Calculated properties

* orthorhombic GeSi₂O₆ (P2₁2₁2₁, orthorhombic): DFT-r2SCAN electron DOS mass 0.63 m0, valence-band DOS effective mass 8.73 m0, smallest vertical gap to the next band up among states near the conduction band edge 0.00 eV, minimum directional electron effective mass 0.56 m0, electron effective mass in the heaviest direction 0.82 m0, energy separation between the CBM and the opposite-spin conduction band edge 0.00 eV
* (001) orthorhombic VSi₂ surface (Fddd, orthorhombic): DFT-r2SCAN WF 4.2 eV; vs experimental value: VSi2 (P6222): work function = 3.2 eV (298 K)
* orthorhombic PtAl₄ (Cmmm, orthorhombic): G₀W₀@r²SCAN inelastic lifetime τ of 2 eV electrons in the G0W0 approximation 11.4 fs, electron IMFP at 2 eV (G0W0) 10.5 nm, electron IMFP at 5 eV (G0W0) 2.6 nm, G0W0 hole lifetime at 2 eV 9.3 fs, hole IMFP at 2 eV (G0W0) 8.1 nm
* cubic perovskite RbBiO₃ (Pm-3m, cubic): optB88-vdW heat of formation -1.3 eV/atom
* triclinic Cs₂LuGaO₄ (P1, triclinic): r²SCANh ε_∞ 2.96, lowest optical phonon frequency at Γ 12 cm^-1, highest optical phonon frequency for q → 0 including the nonanalytic term 833 cm^-1
* rhombohedral Ba₆NiHf₅O₁₈ (R-3m, rhombohedral): DFT-HSE06 calculated E_g (direct) 3.34 eV, calculated band gap with SOC 3.10 eV
* rhombohedral LiSr₄CeCd₄As₇ (R3m, rhombohedral), temperature: 300: DFT-HSE06 lattice thermal conductivity (LTC) along the highest-LTC direction, HSE06-BTE, 300 K 2.77 W/mK, isotopically pure mean κ_L at room temperature (HSE06, BTE) 2.32 W/mK, fraction of the scattering of heat-carrying phonons arising from four-phonon (4ph) processes in an HSE06 Boltzmann transport calculation at room temperature 7.8 %, MFP below which phonons contribute 50% of κ_lat at room temperature (HSE06, BTE) 19.6 nm, HSE06 lattice thermal conductivity in the a direction at room temperature from the phonon BTE 2.77 W/mK, HSE06 phonon thermal conductivity in the b direction at room temperature from Boltzmann transport theory 2.77 W/mK
* rock-salt TiN (Fm-3m): r²SCAN, from the optical spectrum intraband plasma energy ħω_p 7.85 eV; vs experimental value: plasma energy = 7 eV
* LiInS2 (I41/amd): DFT-r2SCAN G 37 GPa, Young's modulus 91 GPa
* tetragonal ZnBe₄Te₅ (I-4, tetragonal): DFT-HSE06 calculated E_g (direct) 3.29 eV
* orthorhombic TlInF₆ (Pmn2₁, orthorhombic): DFT-r2SCAN B_0 80 GPa
* tetragonal TaWSi₄ (P4/mmm, tetragonal): DFT-r2SCAN B_0 213 GPa